Simulation summary

Zr2NiGeSi (C2/m); r²SCAN; ε_1 at 633 nm: 4.2; ε″(633 nm): 22
tetragonal Ca2 N1 Sn1 Sr1 (P4/mmm); r2SCAN+rVV10; electric field gradient V_zz at Sr: -14.0 ×10²¹ V/m²; EFG asymmetry (Sr): 0.00; magnitude of the Sr quadrupole coupling constant: 104 MHz; highest NQR transition frequency for Sr: 17.3 MHz; electric field gradient V_zz at Ca: -8.92 ×10²¹ V/m²; EFG asymmetry (Ca): 0.05